First-principles data

| crystal | symmetry | functional | σ_abs/V for a small spherical nanoparticle in water at λ = 400–700 nm [μm²/μm³] | σ_abs/V for a small spherical nanoparticle in water at λ = 700–1350 nm [μm²/μm³] |
|---|---|---|---|---|
| In5IrSc6 | Immm | DFT (r2SCAN) | 14 | 6.1 |
| Au3Nb12Pt | Pmmm | DFT (r2SCAN) | 10 | 3.1 |
| InPd6Te2 | P-62m | DFT (r2SCAN) | 18 | 4.9 |
| CaLa2Pd4Al3 | P-4m2 | DFT (r2SCAN) | 28 | 6.0 |
| Fe2GaZr2 | P4/mbm | DFT (r2SCAN) | 13 | 4.8 |
| AgZn15 | P-6m2 | DFT (r2SCAN) | 4.8 | 2.8 |
| W2Mn3Co | R-3m | DFT (r2SCAN) | 9.0 | 3.2 |
| Ca2MgZn3 | R-3m | DFT (r2SCAN) | 31 | 3.1 |
| Ca2Mg3Y | P4/mmm | DFT (r2SCAN) | 28 | 8.1 |
| Ir2La6Pt | P-31m | DFT (r2SCAN) | 21 | 6.1 |
| DyFeSi | P4/nmm | DFT (r2SCAN) | 19 | 6.7 |
| Au2Ge2Sr | P4/nmm | DFT (r2SCAN) | 23 | 6.2 |
| CuN4Ti8 | C2/m | DFT (r2SCAN) | 16 | 5.3 |
| Se4TaTi | P2/m | r2SCAN+rVV10 | 18 | 7.0 |
| Sr2Mg3Ag | R-3m | DFT (r2SCAN) | 45 | 3.6 |
| AlAs3Ni12 | P4/mmm | DFT (r2SCAN) | 18 | 2.3 |